At the r²SCAN level, NbSb2 (C2/m) (remark: without LO-TO splitting) shows a highest zone-center phonon of 245 cm-1.
According to r²SCAN, strontium hafnium zirconium oxide (Sr4HfZr3O12) (P-1) (remark: without LO-TO splitting) has a highest zone-center phonon of 794 cm-1.
At the r²SCAN level, cobalt niobium sulfide (CoNb4S8) (P6_3/mmc) (remark: without LO-TO splitting) shows a highest zone-center phonon of 415 cm-1.
At the r²SCAN+rVV10 level, TlPbSbBr6 (P-31c) (remark: has imaginary modes; without LO-TO splitting) shows a highest zone-center phonon of 184 cm-1.